Calculated properties

the reaction HCHO* → CH2* + O* on Ir(111) precovered with 3.1 acac per nm², 1.61 nm² cell, acac: acetylacetonate | rev-vdW-DF2 (remark: this method missed its lab check on clean surfaces' barriers; the layer has a lower arrangement that the search missed; the barrier may be too high, as the path starts above the reactants' lowest state; the search may have missed a lower arrangement of the layer; the clean surface's cell may differ in width) | ETS(covered) − ETS(clean), both relative to the gas phase 0.76 eV
Si-doped BAs (F-43m, 6.25% of As sites substituted, 2.3×10²¹ cm⁻³), periodic array of neutral dopants, at the undoped r2SCAN lattice, no spin-orbit coupling | DFT (r2SCAN) (remark: the same calculation in HSE06 missed its lab check) | m_opt (pristine host, rigid-band model, equal hole density) 0.379 m_e | unscreened plasma energy of the undoped host in the rigid-band approximation at the same hole concentration 2.88 eV
low-density amorphous InGaZnO4 (5.53 g/cm³), In atom (neighbours O at 2.10, 2.10, 2.19, 2.21, 2.22 and 2.35 Å; nearest metal In at 3.23 Å; 4.65 Å from the defect) at an O vacancy with one H 2.4 Å away (charge 0; as H on metal; the missing O was bonded to 2 In and 1 Zn; the metals nearest to the vacant site are In at 1.9 Å, In at 2.3 Å, Zn at 2.4 Å, In at 3.2 Å and Zn at 3.3 Å) | LAK on r2SCAN geometries (remark: a learned potential made the glass; this form is never the stable one in HSE06) | atomic s spin population ρs in the PAW sphere 0.002 electrons | p spin population ρp inside the atom's PAW sphere 0.000 electrons | on-site d spin population (PAW sphere) 0.001 electrons
Si2N2O (amorphous, surface groups per nm²: 1.7 NH2, 3.4 OH, 3.4 NH), etch step (*N)(*O)2Si(NH2) + HF(g) → (*N)(*O)2SiF + NH3(g) (HF replacing NH2, with a neighbouring group of the surface as the proton's relay), at the Si that starts bonded to O at 1.63, O at 1.64, N at 1.71 and N at 1.72 Å, whose 1.71 Å bond breaks, 1.18 nm² cell | r2SCAN+rVV10 (remark: one patch of a glass that a learned potential made; one site of one small amorphous model; the surface is metastable, as it has a lower form) | change in zero-point energy from the adsorbed reactant to the transition state 0.05 eV | zero-point correction to the barrier measured from the separated reactants 0.15 eV | vibrational zero-point correction to ΔE_ads of the unreacted molecule 0.09 eV
pristine (101) facet of anatase TiO2, Si atom (in F3Si; bonded to 3 F, and to O of the surface) of reacted SiF4 (split into F3Si (on O and Ti) and F (on Ti)), coverage 0.86 per nm² | HSE06 ΔSCF on r2SCAN+rVV10 geometries (remark: its lab check passed, but had no case like this; other products may be lower) | BE(Si 2p3/2) relative to E_vac of the surface prior to adsorption (single-line experimental calibration) 109.60 eV
CuCl2(001) facet, reaction Cu* + 2 Cl* + dmpe(g) → Cu vacancy + CuCl2(dmpe)(g) (dmpe = 1,2-bis(dimethylphosphino)ethane) at a top Cu atom (originally bonded to 4 Cl), 1.67 nm² cell | rev-vdW-DF2//r2SCAN+rVV10 (remark: not checked against measurements; a lower magnetic state may exist; its electronic state is in doubt) | ΔE_rxn per atom removed (overall reaction) 0.78 eV
hexagonal C1 Si1 (11-20) (P63mc, No. 186), 4H polytype, 15.4 Å slab, relaxed in the 1×1 cell, cut between atomic planes 1.54 Å apart, with Si and C outermost on both sides, for the Si atom 0.28 Å below the outermost atom | DFT (r2SCAN) | z − z_bulk (z along the outward surface normal) -0.25 angstrom | magnitude of the lateral shift from the unrelaxed bulk position 0.21 angstrom | net Bader charge 2.61 e | shortest silicon-carbon distance 1.748 angstrom
formation of Mo(SiH2I)I3 from MoI4 and SiH2 via gas-phase insertion | r2SCAN-D4//ωB97X-D3(BJ) (remark: the same calculation in ωB97M-V missed its lab check on transition metals' reaction enthalpies; the bond is only partly broken in the product) | ΔrH(298 K) -215.6 kJ/mol
initially clean α-Al2O3(1-102) surface after adsorption of 0.8 HBr molecules per nm², 1.22 nm² cell | RPBE//r2SCAN+rVV10 | shift of the vacuum level from the unmodified surface, relative to the potential deep in the slab 0.54 eV
gaseous WBr3Cl2 | ωB97X-D3(BJ) | molecular dipole moment 0.65 D
SiO2(101) (α-cristobalite, 4.9 single silanols/nm²), band of the O-H stretch of weakly hydrogen-bonded OH bonded to Si (the higher in wavenumber of 2 such; 2 modes per cell) at the reacting site before the step O-H* + GaMe3 → O-GaMe2* + CH4, 1.6 nm² cell | r2SCAN+rVV10 | average bond length for the stretching mode 0.964 angstrom | Cartesian force constant of the bonded pair projected onto the bond axis 48.9 eV/Å² | length of the H···O hydrogen bond 2.55 angstrom
the gas-phase oxidative addition Rh(MeCp) + GeH4 → RhH(GeH3)(MeCp) | PW6B95-D3(BJ)//ωB97X-D3(BJ) (remark: the same calculation in ωB97M-V missed its lab check on transition metals' reaction enthalpies; a species has a lower, rearranged form; a species has a lower isomer) | ΔrH(298 K) -164.4 kJ/mol
non-crystalline In–Ga–Zn oxide with [In]:[Ga]:[Zn] = 3:2:1, In atom (neighbours O at 2.08, 2.14, 2.22 and 2.33 Å; H at 1.76 Å; nearest metal Ga at 2.88 Å; 1.76 Å from the defect) at interstitial H (charge -1; as H on metal; nearest metals In at 1.8 Å, In at 2.2 Å, Ga at 3.0 Å, Zn at 3.6 Å and In at 3.7 Å) | LAK on r2SCAN geometries (remark: such values missed their lab check, which had only other elements; a learned potential made the glass; usually not the lowest form at this charge; includes a lasting rearrangement of the glass) | indium-115 quadrupolar coupling C_Q -224 MHz | asymmetry parameter η of the electric field gradient tensor 0.89
aqueous oxidation of the Ge-Ge bond of GeH3-GeH3 (a cluster model of germanium) by H2SO5, 3 further explicit waters, etchant at 1 mol/L, its parts already together, one-step oxidation | ωB97M-V/SMD//B3LYP-D4 (remark: this method missed its lab check) | G(reactant complex) − G(separated reactants) at 25 °C 30.2 kJ/mol | ΔGPC relative to isolated reactants (T = 25 °C) -350.8 kJ/mol
CH3-precovered (7.9 nm⁻²), Si-terminated TaSi2(10-12) with adsorbed SiH2I, 1.53 nm² cell | rev-vdW-DF2 (remark: this method missed its lab check on clean surfaces; the surface itself rearranges; the layer rearranges into a higher form than its reference, and a lower one may exist; an adsorbed state may be short-lived; the layer has a lower arrangement that the search missed) | energy of formation from SiH4(g), HI(g) and H2(g) -1.18 eV | change in adsorbate binding energy from the clean surface (positive = weakened, negative = strengthened) 0.59 eV
tetragonal O4 Sn1 Zn2 (P4122, No. 91), Ni incorporated on the Zn sublattice (Ni_Zn), on the 4a site with 6 O neighbours at a mean 2.13 Å | DD-RSH-CAM (remark: this method missed its lab check on levels) | E_ZPL (electron capture, initial charge +1) 3.20 eV | structural relaxation energy after a defect of charge +1 captures an electron 1.01 eV | average phonon energy for electron capture in charge state +1 70 meV | S (Huang–Rhys, lower bound) for e⁻ capture at q = +1 14.4 | classical NMP barrier (e⁻ capture, initial charge state +1) 1.19 eV | luminescence band maximum for radiative capture of an electron by the defect with charge +1 2.19 eV
bare GaN(10-10), recoil ejection of N from the surface, kick along the outward normal to the N atom, which has 4 N-Ga bonds to the surface and lies 0.91 Å below the highest atom, 0.99 nm² cell at 0 K, one trajectory after a recoil of 9.16 eV | r2SCAN molecular dynamics | magnetization integrated over the atomic spheres of the N at 4.89 fs 0.00 Bohr magnetons | magnetization integrated over the atomic spheres of the N at 10.14 fs 0.00 Bohr magnetons | magnetization integrated over the atomic spheres of the N at 14.96 fs 0.00 Bohr magnetons | magnetization integrated over the atomic spheres of the N at 21.94 fs 1.03 Bohr magnetons | magnetization integrated over the atomic spheres of the N at 30.68 fs 1.31 Bohr magnetons | magnetization integrated over the atomic spheres of the N at 42.5 fs 1.56 Bohr magnetons
bixbyite In2O3 (Ia-3), C on O's site next to interstitial H, net spin 1 μB at charge 0 and 0 μB at charge -1 | DFT (r2SCAN) (remark: one charge is never the lowest (negative U)) | mass-weighted structural difference ΔQ = (Σ mi ΔR_i²)^½ between charge states 0 and -1 2.84 amu^½ Å | ΔR_max between charge states 0 and -1 0.47 angstrom
pristine W(110), C atom (in C4H12N2Ti; bonded to 3 H and N; one of 4 alike) of the adsorbed product of the step Ti(NMe2)3* → Ti(NMe2)2* + NMe2* (earlier: Ti(NMe2)4 dissociates at its bond to NMe2), coverage 0.88 per nm² | PBEsol ΔSCF on r2SCAN+rVV10 geometries (remark: not checked against measurements; the product may have lower forms) | core-level C 1s binding-energy shift (relative to C bonded to 3 H and N in gaseous Ti(NMe2)4, a mean over 8 such atoms, after adding the adsorbate-free surface's work function) -0.46 eV
gas-phase dissociation Pt(CO)3(CNMe) → Pt(CO)2(CNMe) + CO, CNMe: methyl isocyanide | ωB97M-V//ωB97X-D3(BJ) (remark: not checked against measurements) | D_0 0.56 eV
gaseous TeCl(OEt), name: chloro(ethoxo)tellurium | G0W0@ωB97X-D3(BJ)//ωB97X-D3(BJ) (remark: not checked against measurements) | BE of occupied level 2 (levels counted from the highest, degeneracies grouped) 10.9 eV | BE of occupied level 3 (levels counted from the highest, degeneracies grouped) 11.4 eV | BE of occupied level 4 (levels counted from the highest, degeneracies grouped) 12.2 eV | BE of occupied level 5 (levels counted from the highest, degeneracies grouped) 12.9 eV | BE of occupied level 6 (levels counted from the highest, degeneracies grouped) 13.8 eV | BE of occupied level 7 (levels counted from the highest, degeneracies grouped) 14.6 eV
Re adatom on bare RuAl(110), unreacted with the surface | RPBE (remark: the same calculation in r2SCAN+rVV10 missed its lab check) | Eb = E_slab + E_atom − E_slab+atom 4.87 eV
cubic Al1 Os1 (Pm-3m, No. 221), Cu diffusing by the vacancy mechanism, on Al's site, paired with a vacancy of Al | PBEsol on r2SCAN geometries (remark: not checked against measurements; an upper bound; a lower path may be missing; activation energies built on it missed their lab check) | activation energy for migration in three dimensions 3.30 eV | maximum saddle-point energy of the dopant-moving jumps, with the lowest dopant–vacancy pair as zero 1.30 eV
o-HfO2 (Pca21, No. 29), C–Zr complex (C_O–Zr_Hf), charge -1, spin 1/2, on the O site with 4 Hf at a mean 2.18 Å, about C1 symmetry, nucleus: O with 3 Hf at 2.08 to 2.12 Å, 4.26 Å from the atom with the most spin | hybrid DFT (HSE06) (remark: this charge is never the stable one; the electron may be partly the host's own) | p contribution to the site's PAW-sphere spin magnetisation 0.014 electrons
conversion of surface-bound CH3CH(CH3)OH to surface-bound CH3CH(CH3)O and one H adatom on Mo(110) with acac preadsorbed at an areal density of 2.3 nm⁻², 1.75 nm² cell, acac: acetylacetonate | harmonic transition-state theory on RPBE//rev-vdW-DF2 (remark: the layer has a lower arrangement that the search missed; any barrier to entering the layer is left out; may be too fast, as any rise to the separated fragments isn't counted) | log10(reaction probability per collision from the gas) at 300 °C, site blocking by the layer ignored -12.2
orthorhombic Si2 Ti1 (Fddd, No. 70), isolated [100] wire in vacuum, 2.03 nm in diameter,, with a the shortest axis and c the longest, 111 atoms per repeat, as Ti37Si74 | PBEsol on rescaled r2SCAN geometries (remark: this method missed its lab check on elements' work functions) | WF 4.19 eV
cubic Si (Fd-3m, No. 227), Si_i at the core of the undissociated 60° dislocation, Burgers vector 1/2⟨110⟩, line along ⟨110⟩, glide plane (111), core structure: glide set, with a 5/7 ring and its core atoms paired along the line, one defect per 15.4 Å of line | DFT (r2SCAN) | lowest-energy site to core center distance (q = 0) 1.4 angstrom | excess Voronoi volume of its most stable site in the clean dislocation core, for charge state 0 2.4 %
F-terminated m-ZrO2(-111) (18.0 F nm⁻²), ligand transfer F* + SiCl(CH3)3 → Cl* + SiF(CH3)3, which hands Cl to a top Zr atom (originally bonded to 5 F and 3 O), 1.33 nm² cell | r2SCAN+rVV10 (remark: the starting site has a lower form; the surface is metastable, as it has a lower form) | ZPVE correction to the activation barrier from the adsorbed state 0.01 eV | ΔZPE‡ (separated reactants → TS) 0.04 eV | change in zero-point energy on adsorption, before reaction 0.03 eV
[WO(C2HO4)(C2O4)2(H2O)]⁻ in aqueous solution, pentagonal bipyramidal, singlet, ligand bound by 5 carboxyl O, protonated at carboxyl O; ligand, in any protonation state: oxalate | ωB97M-V/SMD//B3LYP-D4 with 12 explicit outer waters | combined IAO charge of all outer-sphere H2O molecules 0.16 e
Ga1 P1, Pd incorporated on the Ga sublattice (Pd_Ga), charge 0, spin 3/2, about Td symmetry, nucleus: P with 4 Ga at 2.36 to 2.37 Å, 5.94 Å from the atom with the most spin, mean of 12 alike | PBEsol on HSE06 geometries (remark: the ground state is unsure) | net unpaired spin inside the atomic Voronoi polyhedron 0.034 electrons
Ge(111), with one H on each top Ge atom, etch step (*Ge)SiHF2 → *GeH + SiF2(g) (SiF2 leaving), 1.25 nm² cell | transition-state theory on HSE06-D3(BJ)//r2SCAN+rVV10 with a ωB97M-V cluster correction (remark: r2SCAN+rVV10 missed its lab check on barriers) | log10 of the first-order rate constant (s⁻¹) for crossing the reaction barrier at 25 °C -28.9 | log10 of the first-order rate constant (s⁻¹) for crossing the reaction barrier at 250 °C -10.9 | log10 of the first-order rate constant (s⁻¹) for crossing the reaction barrier at 600 °C -1.2
aqueous-phase reaction of OH⁻ with Ge(GeH3)(OH)2-GeH3 (Ge cluster model) that breaks the Ge-Ge bond, 6 further explicit waters, etchant at 1 mol/L, associative path | ωB97M-V/C-PCM//B3LYP-D4 (remark: this method missed its lab check; the change with temperature is unreliable; ωB97M-V's barriers for Ge and SiGe are far above those from measured etch rates) | log10 of the Eyring rate constant per bond (s⁻¹) at 80 °C and 1 M etchant 3.3